Simulation summary

At the DFT-LDA level, CrCuS2 (R3m, No. 160) shows a magnetic moment of 0.75 μB/atom.